Calculated properties

When monoclinic Sr7Mn4O15 in P21/c, #14 (temperature: 600) is calculated with r²SCAN+U (remark: without scattering by spins), the lattice thermal conductivity along the most conductive direction at 600 K (BTE, r2SCAN+U) is 1.37 W/m·K, the average lattice thermal conductivity of the isotopically pure crystal at 600 K (BTE, r2SCAN+U) is 1.22 W/m·K, the κ_ph,a (600 K, r2SCAN+U BTE) is 1.09 W/m·K, the lattice thermal conductivity along the b axis at 600 K (BTE, r2SCAN+U) is 1.21 W/m·K and the phonon thermal conductivity in the c direction at 600 K from the BTE with r2SCAN+U force constants is 1.36 W/m·K.